With DFT-PBEsol, we obtain for tetragonal TiRu2Ni (P4/mmm, No. 123) a density of states within about 0.2 eV of the Fermi level of 0.969 states/eV per atom, a mean Fermi velocity of 3.995 10⁵ m/s, a shear modulus (Hill average) of 115.1 GPa, a Young's modulus (Hill average) of 300.3 GPa, an elastic constant C11 of 371.5 GPa and an elastic constant C12 of 187.4 GPa.
Calculations on hexagonal Y2AuZnSi2 (P-6m2, No. 187) with AM05+U+SOC yield a density of states within about 0.2 eV of the Fermi level of 0.621 states/eV per atom.